Calculated properties

We ran HSE06 hybrid DFT on rhombohedral Al3InP3Sb(11-20) (space group R3m) (4.1 Å slab) and found that its mean nearest-neighbour distance is 2.361 Å, its vertical distance between the film's topmost and bottommost nuclei is 3.023 Å and its shortest interatomic distance is 2.288 Å. When a (110)-oriented slab of GaY3Zn2 (thickness: approx. 8 Å) is calculated with mBEEF, the density of electronic states g(E) within roughly 0.2 eV on either side of the Fermi level is 0.735 states/eV per atom. When Ba3Au3Ag2 (space group Cmcm) is calculated with HSE03, the density of electronic states g(E) within roughly 0.4 eV on either side of the Fermi level is 0.410 states/eV per atom. We ran HSE06 hybrid DFT on Pt substituting for Pd in SrMgPdSi2 (space group I-4m2) (1 in 5) (remark: doubtful: it includes the strain energy of another functional's geometry) and found that its ΔE_sub is -0.41 eV.